Calculations on scandium trialuminide [Pm-3m] (L12 structure, in shear on (111) along [1-10], other stresses relaxed) with DFT-r2SCAN yield an Al-Sc bond length (most elongated bond of this type) under a shear strain of 17.5% of 3.196 Å, an Al-Sc bond length (most elongated bond of this type) under a shear strain of 19.9% of 3.249 Å, an Al-Sc bond length (most elongated bond of this type) under a shear strain of 21% of 3.273 Å, an Al-Sc bond length (most elongated bond of this type) under a shear strain of 22.8% of 3.312 Å and an Al-Sc bond length (most elongated bond of this type) under a shear strain of 24.5% of 3.352 Å.